Ru(hfac)(CO) adsorbed on Ru(0001), hfac: hexafluoroacetylacetonate; rev-vdW-DF2; net Bader charge on the adsorbate: -1.29 e; work function change on adsorption (one adsorbate per 1.59 nm²): 0.33 eV; highest harmonic wavenumber of the adsorbate: 3055 cm-1